| Compound | Symmetry | Case | Functional | Density of states within about 0.2 eV of the Fermi energy [states/eV per atom] |
|---|---|---|---|---|
| Hf$_2$ZrC$_3$(001) slab | Immm | film thickness 9.8 Å | DFT-PBE | 0.341 |
| RuNi$_2$Si$_6$(110) slab | Immm | film thickness 6.3 Å | DFT-PBE | 0.329 |
| HfZr$_2$N$_3$(010) slab | Immm | film thickness 4.5 Å | DFT-PBEsol | 0.392 |
| NbReSi(10$\bar{1}$0) slab | P$\bar{6}$2m | film thickness 11.9 Å | RPBE | 0.519 |
| β′-AuZn(110) slab | - | film thickness 9.0 Å | DFT-r2SCAN | 0.236 |
| O3-LiMoO$_2$(11$\bar{2}$0) slab | - | film thickness 4.1 Å | DFT-PBEsol | 0.494 |
| TaW$_2$Mo$_2$(100) slab | C2/m | film thickness 19.4 Å | DFT-PBEsol | 0.613 |
| InAl6 | C2/m | (100) surface, 14.2 Å film | DFT-PBEsol | 0.441 |